First-principles data

Task: estimate the r2SCAN meta-GGA result for the (100) Ca₃Ge₂P₄ surface in P2₁/c (outermost layer Ca (out of CaGe), subsurface a half-occupied layer of P, Ge, 2 Ca, Ge (out of CaGe) and P).
Answer: outer atoms move out from slab middle (Ca) -0.54 Å